Simulation summary

Crystal	Space group	System	Theory	Remark	Magnetic moment [μB/atom]
trigonal BaIrO₆Sb	P312	(11-20) facet, slab thickness = 8.0 Å	HSE06	-	0.07
monoclinic CoLa₂O₆Pt	P2₁/c	-	PBEsol	-	0.30
β-Co2As2O7	C2/m	(110) surface, 9.9 Å film	r2SCAN+rVV10	-	0.55
Fe2Co2Ni	R3m	(11-20) surface, 7.4 Å film	PBEsol	-	1.87
RhAg2F8	C2/m	(100) surface, 4.8 Å film	HSE06	-	0.27
monoclinic GeNi₅	C2/m	(100) facet, slab thickness = 7.4 Å	PBEsol	-	0.25
tetragonal Co₃FeZr₄	I4/mmm	-	r2SCAN	-	0.41
L10 CoNi	P4/mmm	(110) facet, slab thickness = 5.1 Å	PBEsol+SOC	-	1.26
Fe2Pd3Ni	C2/m	-	r2SCAN	-	1.42
Ag₂Co₂Cu	-	(001)-oriented slab, roughly 11 angstroms thick, using the ordered phase's crystallographic axes, outermost silver atoms replaced by ruthenium	PBEsol	-	0.71
tetragonal GdTe₂	P4/nmm	(100) facet, slab thickness = 8.8 Å	r2SCAN	-	2.33
hexagonal CoInNi₂Sb	P-6m2	(11-20) facet, slab thickness = 8.2 Å	optB88-vdW	-	0.19
hexagonal Br₆CsMn₂Rb	P-6m2	-	WC	not the ground state	1.00
rhombohedral La₂MgMnO₆	R-3	(11-20) facet, slab thickness = 5.5 Å	PBEsol	-	0.30
cubic CoGaHgRh	F-43m	-	r2SCAN	-	0.38
monoclinic BC₃FeMn₃	Pm	-	LDA	-	0.78
monoclinic Ni₄Pd	C2/m	(100) facet, slab thickness = 10.8 Å	r2SCAN	-	0.69
InCdTiCl6	P312	(11-20) surface, 13.2 Å film	HSE06	-	0.11
orthorhombic Fe₂Pt₃	Fdd2	(010) facet, slab thickness = 12.9 Å	MS-PBEl	doubtful: the cells may differ in a second way, such as a distortion that only some of them made, so their differences needn't come from the stated change	1.49
orthorhombic Bi₂EuMg	Fmmm	-	PBEsol	-	1.71
tetragonal EuSn₂Zn₂	P4/nmm	(100) facet, slab thickness = 6.8 Å	r2SCAN	-	1.39
EuCrO4	I41/amd	(100) surface, 7.3 Å film	PBEsol	-	1.17
tetragonal CrGeO₄	I4₁md	-	LAK	-	0.33
tetragonal As₂Fe₄Y	P4₂/mnm	(100) facet, slab thickness = 10.7 Å	r2SCAN	-	1.59